orthorhombic Sc3Au3ZnSn2 (#38) / vdW-DF3-opt2 (remark: doubtful: it includes the strain energy of another functional's geometry) / energy of mixing from ScAuSn and ScAuZn in the P-62m structure -39.80 meV/atom
Sc3Au3Zn2Sn (Amm2) / AM05 (remark: doubtful: it includes the strain energy of another functional's geometry) / energy of mixing from ScAuSn and ScAuZn in the P-62m structure -37.10 meV/atom